An In atom (neighbours O at 2.11, 2.17, 2.20, 2.25 and 2.30 Å; H at 1.92 Å; nearest metal Ga at 3.11 Å; 1.92 Å from the defect) at an O vacancy holding one H (charge +1; as H on metal; the missing O was bonded to 3 In and 1 Ga; nearest metals In at 2.2 Å, Ga at 2.3 Å, In at 2.3 Å, In at 2.7 Å and Ga at 3.6 Å) in amorphous-phase InGaZnO4 was studied in r²SCAN ΔSCF (remark: not checked against measurements; a learned potential made the glass; without the cell's charged background, about 0.2 eV higher per unit of positive charge), where its ΔBE(In 3d) relative to the In mean in the defect-free film equals -0.06 eV.